DFT results

Calculations on HgGaSbTe in R3m with DFT-r2SCAN yield an E_form of -0.21 eV atom⁻¹.
Calculations on HgIn4P4S in R3m with DFT (LDA) (remark: doubtful: it includes the strain energy of another functional's geometry) yield an E_form of -0.23 eV atom⁻¹.
Calculations on Sn4Ni2Co in C2/m, no. 12 with DFT-r2SCAN yield an E_form of -0.08 eV atom⁻¹.
With DFT-PBEsol, we obtain for MgHgZn2TeSe3 in P1 an E_form of -0.61 eV atom⁻¹.
Calculations on Zr2Sn in P63/mmc with DFT-r2SCAN yield an E_form of -0.54 eV atom⁻¹.
With MACE-MPA-0 (machine-learned potential), we obtain for ScCa2O3 in Immm, no. 71 an E_form of -2.99 eV atom⁻¹.
With r²SCAN+D4, we obtain for B7N5P2 in R3m, no. 160 an E_form of -0.64 eV atom⁻¹.
Calculations on Zr3O2Se3Te in Cm, no. 8 with HSE06+D3(BJ) (remark: doubtful: it includes the strain energy of another functional's geometry) yield an E_form of -1.96 eV atom⁻¹.
Calculations on Nb2Zr2CN3 in R3m, no. 160 with DFT-HSE06 (remark: doubtful: it includes the strain energy of another functional's geometry) yield an E_form of -1.33 eV atom⁻¹.
With DFT-HSE06, we obtain for NiPt3Co4 in Immm, no. 71 (remark: doubtful: it includes the strain energy of another functional's geometry) an E_form of -0.28 eV atom⁻¹.
Calculations on In4S2Se3Te in Pm, no. 6 with SG4 (remark: doubtful: it includes the strain energy of another functional's geometry) yield an E_form of -0.41 eV atom⁻¹.
With DFT-HSE06, we obtain for V-phase AlSc2Si2 (remark: doubtful: it includes the strain energy of another functional's geometry) an E_form of -0.76 eV atom⁻¹.
Calculations on GaAlBe2Si2N6 in P1, no. 1 with DFT (LDA) yield an E_form of -1.37 eV atom⁻¹.
With r²SCAN+SOC, we obtain for CuAg4Li in Amm2, no. 38 (remark: doubtful: it includes the strain energy of another functional's geometry) an E_form of 0.01 eV atom⁻¹.
Calculations on NaCs3Te4 in Immm, no. 71 with r²SCAN+D3(BJ) yield an E_form of -0.98 eV atom⁻¹.
With r²SCAN+D3(BJ)-ATM, we obtain for Ga2AlAsSe3 in Cm an E_form of -0.71 eV atom⁻¹.
Calculations on Ag2HgSiSeTe3 in Cm with PET-OMat-S (machine-learned potential) yield an E_form of -0.15 eV atom⁻¹.
Calculations on a free-standing 2D crystal of Mo2NbS5Se in Cm, no. 8 (1 ML) with N12 (remark: doubtful: it includes the strain energy of another functional's geometry) yield an E_form of -0.91 eV atom⁻¹.
With MACE-MPA-0 (machine-learned potential), we obtain for Eu2IrPt3 in R-3m an E_form of -0.84 eV atom⁻¹.
Calculations on Al3PdRh2 in P4/mmm, no. 123 with rSCAN yield an E_form of -1.05 eV atom⁻¹.
With PET-OMat-S (machine-learned potential), we obtain for Mg4ScSe5 in I4/mmm an E_form of -1.28 eV atom⁻¹.
With WC, we obtain for AgSr2B2S6 in C2/m, no. 12 an E_form of -1.00 eV atom⁻¹.
Calculations on Fe4La2AsPN2 in Amm2, no. 38 with MACE-MPA-0 (machine-learned potential) yield an E_form of -0.80 eV atom⁻¹.
With DFT-PBEsol, we obtain for MnTlCs2Cl6 in Fm-3m, no. 225 an E_form of -1.48 eV atom⁻¹.